{"formula": "rhombohedral ZnAl3C3", "sg": "R3m", "xc": "PET-OMat-S (machine-learned potential)", "lowest optical phonon at the zone centre (negative if imaginary) [cm⁻¹]": 114.5}
{"formula": "monoclinic Ni2Cu2Al3", "sg": "C2/m", "xc": "EAM (force field)", "lowest optical phonon at the zone centre (negative if imaginary) [cm⁻¹]": 96.52}
{"formula": "tetragonal RuCuAl2", "sg": "P4/mmm", "xc": "PBE", "lowest optical phonon at the zone centre (negative if imaginary) [cm⁻¹]": 135.6}
{"formula": "rhombohedral InSbSe3", "sg": "R3m", "xc": "PBE+D4", "lowest optical phonon at the zone centre (negative if imaginary) [cm⁻¹]": 50.42}